MnAl6Si2 (space group P-62m), (10-10) surface, 5.9 Å film by DFT-r2SCAN → work function φ 4.14 eV
Mg6PtAg2 (space group P-3m1), (10-11) surface, 3.7 Å film by DFT-PBEsol (remark: doubtful) → work function φ 3.25 eV
Ti₆Co₅Cu(001) slab (space group Immm, #71), slab thickness = 12.5 Å by DFT-PBEsol → work function φ 4.11 eV
Pd₅Ag₇(100) slab (space group C2/m, #12), slab thickness = 6.4 Å by DFT-PBEsol → work function φ 4.96 eV
Li₂AuSn₂(001) slab (space group I4₁/amd, #141), slab thickness = 14.7 Å by BEEF-vdW → work function φ 4.02 eV
Ta₆Al₇, (101̄1)-oriented film, ca. 13 Å thick, outermost aluminum exchanged for gallium by DFT-PBEsol → work function φ 4.04 eV
LaScZn₂(110) slab (space group P4/mmm, #123), slab thickness = 9.7 Å by HSE12s → work function φ 3.36 eV
LaSc5Zn4 (space group P4/mmm), (110) surface, 7.0 Å film by DFT-r2SCAN → work function φ 3.56 eV